Ruddlesden-Popper-type Ba<sub>4</sub>Sn<sub>3</sub>O<sub>10</sub> (at zero stress) was studied in HSE06 on r²SCAN+rVV10 geometries (remark: not checked against measurements), where its energy relative to 3 perovskite BaSnO3 + 1 rock-salt BaO equals -467.8 meV per formula unit.

An In atom (with a share of the trapped electrons; neighbours O at 2.16, 2.16, 2.21 and 2.29 Å; nearest metal Zn at 2.79 Å; 1.71 Å from the defect) at an O vacancy (charge 0; the missing O was bonded to 1 In and 3 Zn; nearest metals Zn at 1.6 Å, In at 1.7 Å, Zn at 1.8 Å, Zn at 2.8 Å and Zn at 3.3 Å) in amorphous InGaZnO4 was studied in r²SCAN ΔSCF (remark: not checked against measurements; a learned potential made the glass; includes a lasting rearrangement of the glass), where its core-level In 3d binding-energy shift (relative to its element's mean in the defect-free film) equals -0.52 eV.

the aqueous cleavage of the Si-O bond of SiF3-OSO2OH (a cluster model of SiO2 in sulfuric acid) by H3PO4 (3 further explicit waters, etchant at 1 mol/L, associative path) was studied in LC-ωPBE-D3(BJ)/SMD//B3LYP-D4 (remark: this method missed its lab check), where its Gibbs energy barrier at 25 °C (largest rise from the reactants or any minimum reached first) equals 36.3 kJ/mol and its log10 of the Eyring rate per bond in s⁻¹ (25 °C, 1 mol/L of etchant) equals 6.4.

Within r²SCAN ΔSCF on r²SCAN+rVV10 geometries, a surface Ti atom (bonded to 3 O, and to O and C of the adsorbate; 0.7 Å above the adsorbate-free surface's top heavy atom) beside intact adsorbed hexafluoroacetylacetone (enol) on TiN(111) with a complete O monolayer at the would-be N positions and 1/3 ML of H bound to O (coverage = 1.08/nm2) (remark: its lab check passed, but had no case like this; an idealized termination; a bond of the surface opens) is found to have a core-level Ti 2p3/2 binding-energy shift (relative to the substrate's own line) of 0.82 eV, an initial-state part of the Ti 2p3/2 shift (relative to the substrate's own line) of 0.41 eV and a final-state (screening) part of the Ti 2p3/2 shift (relative to the substrate's own line) of 0.41 eV.

Within DFT (r2SCAN), Mn on a lattice site (MnGe) in germanium-I (global-minimum configuration found for each charge state) is found to have a transition level above valence band (-1/-2) of 0.33 eV, a pressure coefficient of the transition level's height above the valence band (-1/-2) of 20 meV/GPa and a pressure coefficient of the transition level's depth below the conduction band (-1/-2) of 27 meV/GPa. Experimentally, Ge (Fd-3m) has a defect level above the valence band of 0.16 eV (for Mn, double acceptor, first ionization).

Within r²SCAN+rVV10, one He atom in bond-switching model of amorphous SiO<sub>2</sub> at normal density (transition state at a single cell's bottleneck: centre to nearest atom of the empty glass 2.44 Å, ring composition 7 Si and 7 O, shortest guest–glass separation He···O 2.47 Å) (remark: the glass is a bond-switching model) is found to have a Bader charge of He of -0.01 e, a largest displacement of an atom of the glass of 0.08 Å and a strain energy of the glass of 0.01 eV.

bond scission in SiBr<sub>3</sub>Cl* yielding SiBr<sub>2</sub>Cl* + Br* on Si-terminated TiSi(210) (axes chosen so that b < c < a) was studied in RPBE//rev-vdW-DF2 (remark: the saddle is mainly another motion than the bond's breaking; the reactant is unbound in this method, so this means little), where its activation barrier from the adsorbed reactant equals 0.27 eV.

A vacancy of Si in HfSiO4 (space group I41/amd) (net spin 1 μB at charge -3 and 0 μB at charge -4, in a metastable form at charge -4) was studied in hybrid DFT (HSE06) (remark: one charge is never the lowest (negative U); such energies were too low in their lab check), where its vertical emission energy if radiative (electron capture at charge -3) equals 2.49 eV, its vertical photoionization energy (electron release from charge -4) equals 5.65 eV, its vertical emission energy if radiative (hole capture at charge -4) equals 1.59 eV and its vertical photoionization energy (hole release from charge -3) equals 4.75 eV.

the gas-phase dissociative electron attachment e⁻ + SiEtF3 → SiF3⁻ + C2H5 was studied in r²SCAN-D4//ωB97X-D3(BJ) (remark: not checked against measurements), where its thermochemical threshold energy at 0 K equals 1.67 eV.

Within ωB97M-V with measured sublimation enthalpies and rev-vdW-DF2's formation energy of the solid, the reaction 3 Rh(CH2CHCH2)3(g) + 4 SiH3N(CH3)2(g) → Rh3Si4(s) + 9 CH3CHCH2(g) + 4 CH3NCH2(g) + 7/2 H2(g) (remark: this method missed its lab check) is found to have a reaction enthalpy at 298 K of -7.42 eV.

Within DFT (r2SCAN), interstitial Co in monoclinic HfO2 (space group P21/c) (net spin 1 μB at charge +2 and 2 μB at charge +1) (remark: a lower electronic state was found; the host also self-traps holes; such barriers missed their lab check, and real ones can be far lower) is found to have a classical capture barrier from the configuration-coordinate curves (hole capture at charge +1) of 0.32 eV and a Marcus capture barrier (hole capture at charge +1) of 0.29 eV.

An O atom (bonded to 4 In; 2.93 Å from the defect) at an O vacancy holding one H (charge +1; as H on metal; the missing O was bonded to 3 In and 1 Zn; nearest metals Zn at 2.0 Å, In at 2.2 Å, In at 2.5 Å, In at 2.5 Å and In at 3.6 Å) in amorphous oxide with a metal composition of In:Ga:Zn = 3:1:2 was studied in LAK on r²SCAN geometries (remark: such values missed their lab check; a learned potential made the glass), where its quadrupole coupling C_Q of ¹⁷O equals 1.35 MHz.

Within r²SCAN+rVV10, HF-covered GaAs(110) (6.7 HF/nm², initially bare) (1.35 nm² supercell) is found to have a mean Bader charge (added H bonded to 1 As) of -0.11 e and a mean H-As bond length (added H bonded to 1 As) of 1.500 Å.

Within LAK on r²SCAN geometries, SiGe (F-43m) with Ga on 3.12% of the Ge sites (7.3×10²⁰ cm⁻³) (ordered alloy, periodic array of neutral dopants, at the undoped r2SCAN lattice, no spin-orbit coupling) (remark: the same calculation in HSE06 missed its lab check) is found to have an optical effective mass (undoped host with as many holes in rigid bands) of 0.334 m_e and a unscreened plasma energy (undoped host with as many holes in rigid bands) of 1.74 eV.

a single Cu adatom on W(110) with Si in a quarter of its top layer was studied in transition-state theory on PBEsol with r²SCAN+rVV10's prefactor (remark: not checked against measurements; the added element's arrangement is assumed; the prefactor is assumed, and may be tenfold off), where its rate per path of exchange with a surface atom (25 °C) equals 1400 s⁻¹, its rate per path of exchange with a surface atom (100 °C) equals 98000 s⁻¹, its rate per path of exchange with a surface atom (250 °C) equals 1.3e+07 s⁻¹ and its rate per path of exchange with a surface atom (400 °C) equals 1.8e+08 s⁻¹.

The silver impurity atom on the (0001) facet of ruthenium (Ru) (space group P6<sub>3</sub>/mmc) ((01-19) vicinal slab, no reconstruction, alternating A/B steps, avg. terrace width 10.5 Å, step type: B (close-packed, triangular microfacet), 1 Ag per 8.1 Å of step, site: step-edge Ru (substitutional)) was studied in DFT-PBEsol, where its height above the unrelaxed step edge equals 0.18 Å, its offset from the unrelaxed step edge towards the lower terrace equals 0.07 Å and its shortest Ag-Ru distance equals 2.78 Å.

The etch step (*Si)(*SiH)2SiF + H2O(g) → (*SiH)2SiF(OH) + *SiH (H2O breaking the Si-Si back bond) on (110)-oriented silicon in which every top surface atom carries one H atom (cell area 1.25 nm²) was studied in r²SCAN+rVV10 (remark: its k-points omit Γ, so the gap may be too wide), where its highest occupied level of the slab (before the step, relative to vacuum) equals -5.45 eV and its lowest unoccupied level of the slab (before the step, relative to vacuum) equals -3.37 eV.

GaMe3 adsorbed on amorphous Si3N4 with 4.3 NH2 and 4.3 NH per nm² (coverage 0.86 per nm², intact) was studied in HSE06-D3//r²SCAN+rVV10 (remark: not checked against measurements; one small patch, and a learned potential made the glass; the surface is metastable, as it has a lower form), where its adsorption energy (negative if bound) equals -1.38 eV.

Within DFT (r2SCAN), a free-standing (111) nanofilm (thickness 0.62 nm) of copper (Cu) (space group Fm-3m) (thickness: 3 atomic layers, adsorbate: N (ordered, top side only), coverage: 9 atoms/nm²) (remark: not checked against measurements; the adsorbed layer is unstable against desorbing as molecules) is found to have an adsorption energy per N atom (against ½ N2, negative if bound, without zero-point energy) of 1.91 eV.

gaseous Zn(O2CH)2 (name: bis(formato)zinc) was studied in B2GP-PLYP-D3(BJ)//ωB97X-D3(BJ) (remark: not checked against measurements), where its vertical ionization energy equals 11.25 eV, its adiabatic ionization energy (the cation is rearranged) equals 10.57 eV, its adiabatic electron affinity (the anion is rearranged) equals 0.74 eV and its anion vertical detachment energy (the anion is rearranged) equals 2.35 eV.

Within hybrid DFT (HSE06), an interstitial F atom (F<sub>i</sub>) in GeAsSe (space group Pnna) (Δμ<sub>i</sub> = 0 for all elements, relative to the elemental phases) (remark: a lower state may be missing; not checked against measurements) is found to have a formation energy with Fermi level in mid gap of -1.57 eV, a most stable charge with Fermi level in mid gap of 1 e, a formation energy with Fermi level at valence band top (charge +1) of -2.73 eV and a formation energy with Fermi level at valence band top (charge -1) of -0.36 eV.

A surface Si atom (bonded to 3 Co and 2 Si, and to Sn of the adsorbate; 0.1 Å below the adsorbate-free surface's top heavy atom) beside reacted Sn(NMe2)4 (split into C6H18N3Sn (on Co and Si) and C2H6N (on Si)) on adsorbate-free CoSi<sub>2</sub>(111) cut to expose an intact Si-Co-Si sandwich layer (coverage = 0.91/nm2) was studied in RPBE ΔSCF on r²SCAN+rVV10 geometries (remark: its lab check passed, but had no case like this; other products may be lower), where its core-level Si 2p3/2 binding energy (from the Fermi level, calibrated to one measured line) equals 98.98 eV and its core-level Si 2p3/2 binding-energy shift (relative to the substrate's own line) equals -0.52 eV.

the gas-phase dissociative ionization e⁻ + BH3(SMe2) → BH2(SMe2) + H⁺ + 2 e⁻ was studied in CCSD(T)//ωB97X-D3(BJ) (remark: not checked against measurements), where its thermochemical threshold energy at 0 K equals 17.63 eV.

Within ωB97M-V/SMD//B3LYP-D4, the wet-etch step in which H<sub>2</sub>SO<sub>4</sub> in water breaks the W-O bond of the WO<sub>3</sub> cluster model WO<sub>2</sub>(OH)-OWO<sub>2</sub>OH (route starting with metal binding of the new group, in 1 M pre-associated etchant with 3 extra explicit solvent waters) (remark: this method missed its lab check; includes the metal's uptake of water; the metal may hold too few waters; forms with a further bridge, which can be much lower, were left out) is found to have a Gibbs energy of the reactant complex relative to the separated reactants (25 °C) of 0.1 kJ/mol, a Gibbs energy of the first transition state relative to the separated reactants (W-O forms, 25 °C) of 11.7 kJ/mol, a Gibbs energy of the first intermediate relative to the separated reactants (with the bond whole and a new group other than water on the metal, 25 °C) of -25.0 kJ/mol, a Gibbs energy of the second transition state relative to the separated reactants (W-O forms, 25 °C) of -1.1 kJ/mol, a Gibbs energy of the second intermediate relative to the separated reactants (with the bond whole and a new group other than water on the metal, 25 °C) of -15.8 kJ/mol and a Gibbs energy of the third transition state relative to the separated reactants (W-O breaks, 25 °C) of 25.0 kJ/mol.

The reaction O-H* + AlMe2(OiPr) → O-AlMe(OiPr)* + CH4 (AlMe2(OiPr) = isopropoxodimethylaluminium) at a full inhibitor layer of (dimethylamino)trimethylsilane (bound by SiMe3(NMe2) + H* → SiC3H9* + C2H7N; 2.7 per nm²) on amorphous Al2O3 with 7.2 OH per nm² (1.11 nm² cell) was studied in r²SCAN+rVV10 (remark: not checked against measurements; one patch of a glass that a learned potential made; the slab has a lower form), where its transition-state energy (relative to the separated reactants) equals -0.11 eV, its activation barrier (from the adsorbed state) equals 1.21 eV, its shift of the transition-state energy by the inhibitor (inhibited less uninhibited surface, each at its best site) equals 1.79 eV, its reaction energy (from the separated reactants to the adsorbed products) equals -2.28 eV and its reaction energy (from the separated reactants to the separated products) equals -2.13 eV.

the gas-phase reaction LaCp3(NH3) → LaCp3 + NH3 was studied in r²SCAN-D4//PBE0-D3(BJ) (remark: not checked against measurements), where its bond dissociation enthalpy at 298 K equals 76.0 kJ/mol.

the gas-phase reaction ZnCl(OtBu) → Zn(OtBu) + Cl was studied in r²SCAN-D4//PBE0-D3(BJ), where its bond dissociation enthalpy at 298 K equals 434.0 kJ/mol.

Within ωB97X-D3(BJ), gaseous SiHEt2⁺ (singlet, cation of: diethylhydridosilicon) is found to have a Si-H distance (center to ligand) of 1.473 Å, a shortest Si-C distance (center to ligand) of 1.801 Å, a longest Si-C distance (center to ligand) of 1.830 Å, a C-Si-C angle of 123 degrees, a smallest C-Si-H angle of 117 degrees and a largest C-Si-H angle of 120 degrees.

Within DFT (r2SCAN), Al_Zn-H complex near the a-Al<sub>2</sub>O<sub>3</sub>/a-InGaZn<sub>4</sub>O<sub>7</sub> interface (0.1 Å into the a-InGaZn<sub>4</sub>O<sub>7</sub> from interface 1) (remark: one site in one model; shallow levels aren't counted; the passivant doesn't stay bonded at the defect; its depth differs with its charge) is found to have a stable charge across the gap of amorphous InGaZn4O7 of 2 e.

Within ωB97M-V/C-PCM//B3LYP-D4, Si–O scission (cluster: Si(CH<sub>3</sub>)<sub>2</sub>(OH)-OSi(OH)<sub>3</sub>, model for: low-k SiCOH, etchant: aq. HF with H<sub>3</sub>O⁺) (extra explicit H2O: 3, etchant: 1 mol/L, preassociated, pathway: direct, no adduct) (remark: this method missed its lab check; a lower path may exist) is found to have a Gibbs energy barrier at 25 °C (largest rise from the reactants or any minimum reached first) of 85.2 kJ/mol and a log10 of the Eyring rate per bond in s⁻¹ (25 °C, 1 mol/L of preassociated etchant) of -2.1.

Within ωB97M-V/SMD//B3LYP-D4 with no outer waters, CH<sub>3</sub>N<sub>5</sub>(aq) (singlet, protonated at ring N; ligand, in any protonation state: 5-aminotetrazolate) is found to have an intrinsic atomic orbital charge on the most negative donor atom of -0.41 e and an intrinsic atomic orbital charge on the most positive H of 0.383 e.

Within r²SCAN+rVV10, the etch step HCl(g) → Cl (on 1 Ir) + H (on 1 O) (HCl splitting its H-Cl bond, starting over Ir and O) on Ir(111), with a quarter layer of O in fcc hollows (2×2) (1.02 nm² supercell) (remark: not checked against measurements) is found to have an adsorption energy before reaction (negative if bound) of -0.63 eV and a reaction energy (from the separated reactants to the product) of -1.18 eV.